Computed values

[r²SCAN] Cu3Au-type ScPt3: shear elastic modulus = 97.3 GPa, elastic modulus = 254 GPa, Poisson's ratio σ = 0.31, density ρ = 16.6 g cm⁻³, bulk modulus = 219 GPa, universal elastic anisotropy (AU) = 0.25
[r²SCAN+rVV10] Y5SbTe5 in C2/m: shear elastic modulus = 33.3 GPa, elastic modulus = 82.8 GPa, Poisson's ratio σ = 0.24, density ρ = 5.80 g cm⁻³, bulk modulus = 53.4 GPa, universal elastic anisotropy (AU) = 1.4